DFT results

[r2SCAN with HSE06 band edges] Li3O6SbZn2 (C2/m), erbium replacing lithium, Wyckoff position 4g (0, 0.33, 0): number of unpaired spins in the +2 charge state (4f electrons not counted) = 0.00, number of unpaired spins in the +1 charge state (4f electrons not counted) = 1, number of unpaired spins in the 0 charge state (4f electrons not counted) = 0.00
[r2SCAN with HSE06 band edges] Li6Ho(BO3)3 (P21/c), Li on Ho's site (remark: further charges may be stable): number of unpaired spins in the -1 charge state (4f electrons not counted) = 1, number of unpaired spins in the -2 charge state (4f electrons not counted) = 0.00
[r2SCAN with HSE06 band edges] AgCu2PSe4 (I-42m), terbium replacing silver (remark: further charges may be stable): number of unpaired spins in the +2 charge state (4f electrons not counted) = 0.00, number of unpaired spins in the +1 charge state (4f electrons not counted) = 1, number of unpaired spins in the 0 charge state (4f electrons not counted) = 0.00
[r2SCAN+rVV10 with HSE06 band edges] PrErH2Cl4 (P-6m2), Er on Pr's site (remark: Its formation energy is below zero at every Fermi level, so either the crystal takes up this defect in bulk, or a competing phase that would limit it isn't listed): number of unpaired spins in the +1 charge state (4f electrons not counted) = 1, number of unpaired spins in the 0 charge state (4f electrons not counted) = 0.00